Simulation summary

Compound & Space group & Case & Functional & Remark & Result \\
\hline
gas-phase reaction S(OiPr)2 → S(OiPr) + OiPr & - & - & a collision-limit estimate on PBE0-D3(BJ) & not checked against measurements & maximum possible log10 k∞ at 200 °C, k∞ in s⁻¹ -7.9; maximum possible log10 k∞ at 300 °C, k∞ in s⁻¹ -2.9; maximum possible log10 k∞ at 400 °C, k∞ in s⁻¹ 0.6 \\
H loss from adsorbed MoO(NH₃)Cl₃ to give MoO(NH₂)Cl₃* and H* on β-Mo₂N(001) with Mo/N termination & - & - & rev-vdW-DF2 & this method puts whole depositions too far uphill & ΔEr (each adsorbed species calculated separately) -0.16 eV \\
pristine Cu(111) & - & reaction Ru(tmm)(CO)3 → Ru(CO)3* + tmm* (Ru(tmm)(CO)3 = tricarbonyl(trimethylenemethane)ruthenium) at a full inhibitor layer of butanethiol (bound by BuSH → C4H9S* + ½ H2; 6.1 per nm²), in-plane cell area 1.48 nm², pressure of the gas 10 Pa & transition-state theory on rev-vdW-DF2//r²SCAN+rVV10 & not checked against measurements; a surface atom is drawn up, over an unknown barrier; from a constrained structure, not a true saddle; its electronic state is in doubt; with estimated vibrations & log10 of the surface reaction rate constant relative to the adsorbed state, k in s⁻¹, T = 250 °C -31.8 \\
β-phase Si₃N₄(0001) with surface group densities of 6.0 nm⁻² (NH₂) and 6.0 nm⁻² (NH) & - & reaction N-Si(SiCl3)Cl2* + H → N-Si(SiCl3)Cl* + HCl (ligand's removal by a hydrogen atom; following N-H* + Si2Cl6 → N-Si(SiCl3)Cl2* + HCl; the grafted Si is bonded to one NH of the surface; SiCl3 = trichlorosilyl), A = 1.50 nm² per surface cell & ωB97M-V//r²SCAN+rVV10 & not checked against measurements & activation energy with respect to the adsorbed reactant 0.76 eV; transition-state energy relative to the separated reactants 0.81 eV; backward barrier from the adsorbed products 0.74 eV; effective energy barrier including the desorption step (largest climb from any state to any later state) 0.81 eV \\
H-covered Ge(001)-2×1, with its top layer of Si & - & band of the bend of H bonded to two Si (mixed with the bend of SiH bonded to two Ge; the higher in wavenumber of 2 such; one mode per cell) at the reacting site after the step H* + H* → H2(g) (with both atoms from the first of two neighbouring top atoms that aren't dimerised (SiH-H and SiH-H); each site atom also has an outer H), in-plane cell area of 2.6 nm² & DFT (PBEsol) & not checked against measurements; the product may have lower forms & IR intensity per cell from the dynamic dipole normal to the surface 1.3 km/mol \\
Rh₂Si & Pnma, no. 62 & (1 1 1)-oriented surface, outer planes as cut: Rh/Rh/Si/Si at depths of 0.0/0.2/0.3/0.5 Å, axes: 5.5 × 3.9 × 7.4 Å & rev-vdW-DF2 & not checked against measurements & electron work function 4.99 eV \\
isolated system of one neutral zirconium atom and one neutral palladium atom & - & lowest-energy electronic solution found, classical scattering integral over the repulsive part of the pair potential, energy as ECM & scalar-relativistic ωB97M-V & not checked against measurements & momentum transfer cross-section σmt at a collision energy of 100 eV 4.58 Å²; momentum transfer cross-section σmt at a collision energy of 300 eV 3.03 Å²; momentum transfer cross-section σmt at a collision energy of 1000 eV 1.77 Å²; momentum transfer cross-section σmt at a collision energy of 3000 eV 0.942 Å² \\
gaseous GeMe2Cl2⁺ & - & doublet, cation of: dichlorodimethylgermane & ωB97X-D3(BJ) & - & maximum Hirshfeld spin population on a single CH3 ligand 0.62; Hirshfeld spin on each Cl 0.08 \\